| Crystal | Symmetry | Theory | Average volume per atom [Å^3/atom] |
|---|---|---|---|
| Cu2AgNaO4 | No. 10 | r²SCAN+U | 11.3 |
| SnPtCa | No. 216 | DFT (r2SCAN) | 24.4 |
| Ca4MgAl10C10 | R3m | DFT (r2SCAN) | 12.8 |
| ordered PbHf0.75Ti0.25O3 | No. 6 | DFT (r2SCAN) | 13.9 |